TASK gives a single O vacancy in the near-interface region of an amorphous Al2O3/(-201)-oriented β-Ga2O3 structure (5.0 Å into the amorphous Al2O3 from interface 1, at a site bonded to 3 Al) (remark: one site in one model; shallow levels aren't counted; a lower structure may be missing) a stable charge across the gap of β-Ga2O3 of 2 e.